crystal & system & method & remark & ΔE relative to the polar Pca2_1 phase [meV per formula unit] \\
\hline
Co-substituted m-phase HfO2 (P21/c) with a Co cation fraction of 6.25% and a compensating O-vacancy fraction of 3.12% & fully relaxed, single Hf30Co2O62 SQS & r²SCAN & not checked against measurements & -66.1 \\
ZrO2, tetragonal, S.G. P42/nmc, 3.12% of cation sites occupied by C & fully relaxed, single Zr31CO64 SQS & HSE06 on r²SCAN+rVV10 geometries & the same calculation in r2SCAN+rVV10 missed its lab check & 28.3 \\
Sc/Ta co-substituted HfO2 (monoclinic, P21/c) with cation fractions of 6.25% and 6.25%, respectively & fully relaxed, single Hf28Sc2Ta2O64 SQS & r²SCAN & not checked against measurements & -61.9 \\
Al/Ta co-substituted ZrO2 (monoclinic, P21/c) with cation fractions of 12.5% and 12.5%, respectively & fully relaxed, single Zr24Al4Ta4O64 SQS & HSE06 on r²SCAN+rVV10 geometries & not checked against measurements & -61.9 \\